Simulation summary

| formula | space group | functional | softest optical mode frequency at q = 0 (negative if unstable) [1/cm] |
|---|---|---|---|
| In3Rh2La3 | P-62m, No. 189 | PET-OMat-S (machine-learned potential) | 49.16 |
| TiNbCN | I41md | PBEsol | 207.6 |
| Ni2Cu4Al | R3m | EAM (force field) | 38.12 |
| Al4PtCo2Ru | R-3m, No. 166 | r2SCAN | 120.4 |
| Al3CuTi2 | P63/mmc, No. 194 | PBEsol | 104.7 |
| BaRuPtO6 | P312 | MACE-MPA-0 (machine-learned potential) | 72.58 |
| TlCsO2 | R-3m, No. 166 | PBEsol | 52.19 |
| MgHfNiCu | F-43m | SevenNet-0 (machine-learned potential) | 108.4 |
| TiSn3S3Se5 | Pm | PET-OMat-S+D3(BJ) (machine-learned potential) | 51.34 |
| AgNiSr3 | C2/m, No. 12 | MACE-MPA-0 (machine-learned potential) | 26.32 |
| Ni2MoSi3 | R3m, No. 160 | PBEsol | 122.7 |
| TiHfAsP | P-3m1, No. 164 | r2SCAN | 99.76 |
| RuLa5Se4 | I4/m, No. 87 | PET-OMAD-S (machine-learned potential) | 33.02 |
| YCa4Se5 | I4/mmm, No. 139 | PBEsol | 49.57 |
| WMoSi2C4 | P3m1 | PBEsol | 65.94 |
| In2CoSc3 | P4/mmm, No. 123 | MACE-MPA-0 (machine-learned potential) | 64.90 |
| Au2RhSc | I-4m2, No. 119 | PET-OMat-S (machine-learned potential) | 99.54 |
| Ta2MoN3 | Pmc21 | PET-MAD-S 1.6 (machine-learned potential) | 88.03 |
| Pd2Sc2Ge3 | Cmcm, No. 63 | PBEsol | 51.47 |
| Ir3Ni | P4/mmm | PBEsol | 108.9 |
| Zn3Co2Hf3 | P-62m, No. 189 | MACE-MPA-0 (machine-learned potential) | 70.54 |
| PtRh4 | I4/m, No. 87 | PET-OMat-S (machine-learned potential) | 143.1 |
| Mo4C3 | R3m, No. 160 | SevenNet-0 (machine-learned potential) | 55.15 |
| TlHgYMg | F-43m, No. 216 | PBEsol | 71.95 |